Simulation summary

When an O atom (bonded to 3 In and 1 Zn; 2.83 Å from the defect) at an O vacancy holding one H (charge +1; as H on metal; the missing O was bonded to 2 In and 2 Zn; nearest metals Zn at 1.9 Å, In at 2.0 Å, In at 2.4 Å, Zn at 2.5 Å and Zn at 3.8 Å) in amorphous InGaZnO$_4$ is calculated with HSE06 on r2SCAN geometries (remark: such values missed their lab check; a learned potential made the glass; the sign means little, as η is near 1), the ¹⁷O quadrupole coupling constant (C_Q) is 3.11 MHz.